compound & symmetry & case & theory & remark & result \\
\hline
orthorhombic Y$_{3}$AlN & Cmcm & V$_\text{Y}^{0}$ center (15-fold site), 30-atom simulation cell & r²SCAN & - & average outward displacement of the defect's nearest neighbors 0.271 Å; greatest distance moved by any host atom 0.274 Å \\
orthorhombic Ti$_{5}$Pt$_{5}$Ge$_{2}$Si$_{3}$ & Imm2 & V$_\text{Ti}^{0}$ center (site 1 of 3), 30-atom simulation cell & r²SCAN & - & average outward displacement of the defect's nearest neighbors -0.067 Å; greatest distance moved by any host atom 0.091 Å \\
hexagonal V$_{2}$Fe$_{3}$Ge & P6$_{3}$/mmc & Vac$_\text{Fe}^{0}$ center, 36-atom simulation cell & r²SCAN & doubtful & average outward displacement of the defect's nearest neighbors -0.021 Å; greatest distance moved by any host atom 0.289 Å \\
cubic Sc$_{6}$In$_{2}$N & Fm-3m & V$_\text{In}^{0}$ center, 36-atom simulation cell & r²SCAN & - & average outward displacement of the defect's nearest neighbors 0.021 Å; greatest distance moved by any host atom 0.025 Å \\
rhombohedral Hf$_{2}$Ti$_{3}$Rh & R-3m & Hf$_\text{Rh}^{0}$ center, 24-atom simulation cell & PBEsol & - & average outward displacement of the defect's nearest neighbors 0.072 Å; greatest distance moved by any host atom 0.277 Å \\
inverse spinel nickel cobaltite & Imma & Co$_\text{Ni}^{0}$ center, 28-atom simulation cell & r²SCAN & - & average outward displacement of the defect's nearest neighbors -0.051 Å; greatest distance moved by any host atom 0.123 Å \\
orthorhombic WMoIrAg & Pmm2 & Mo$_\text{W}^{0}$ center (next to 6 Ag, 2 Ir and 4 W), 32-atom simulation cell & r²SCAN & - & average outward displacement of the defect's nearest neighbors 0.001 Å; greatest distance moved by any host atom 0.010 Å \\
monoclinic SrCa$_{4}$Ag$_{2}$ & P2$_{1}$/m & V$_\text{Sr}^{0}$ center, 28-atom simulation cell & r²SCAN & doubtful: the result may have an error that comes from the set-up or the analysis & average outward displacement of the defect's nearest neighbors 0.220 Å \\
tetragonal Ca$_{6}$ZnGa & I4/mmm & V$_\text{Zn}^{0}$ center, 32-atom simulation cell & r²SCAN & - & average outward displacement of the defect's nearest neighbors 0.021 Å; greatest distance moved by any host atom 0.052 Å \\
Sr2Pd4As3Sb & P-4m2 & neutral Sr vacancy, 30-atom cell & r²SCAN & - & average outward displacement of the defect's nearest neighbors -0.020 Å; greatest distance moved by any host atom 0.096 Å \\
rhombohedral Pt$_{3}$NiCuAl$_{3}$ & R3 & Pt$_\text{Al}^{0}$ center, 32-atom simulation cell & r²SCAN & doubtful: the result may have an error that comes from the set-up or the analysis & average outward displacement of the defect's nearest neighbors 0.022 Å \\
trigonal Mg$_{2}$Ga & P31m & V$_\text{Mg}^{0}$ center (13-fold site), 54-atom simulation cell & r²SCAN & - & average outward displacement of the defect's nearest neighbors -0.022 Å; greatest distance moved by any host atom 0.213 Å \\
monoclinic Na$_{2}$Li$_{2}$HfO$_{4}$ & C2/m & V$_\text{Li}^{0}$ center, 27-atom simulation cell & r²SCAN & - & average outward displacement of the defect's nearest neighbors 0.119 Å; greatest distance moved by any host atom 0.171 Å \\
monoclinic Ba$_{5}$LaO$_{6}$ & C2/m & V$_\text{Ba}^{0}$ center (site 2 of 3), 36-atom simulation cell & r²SCAN & - & average outward displacement of the defect's nearest neighbors 0.218 Å; greatest distance moved by any host atom 0.304 Å \\
rhombohedral Ta$_{2}$Mn$_{3}$Ge & R-3m & V$_\text{Mn}^{0}$ center, 24-atom simulation cell & r²SCAN & - & average outward displacement of the defect's nearest neighbors -0.078 Å; greatest distance moved by any host atom 0.101 Å \\
Zr2NbCN2 & I4/mmm & neutral N-on-C antisite, 30-atom cell & r²SCAN & - & average outward displacement of the defect's nearest neighbors 0.040 Å; greatest distance moved by any host atom 0.089 Å \\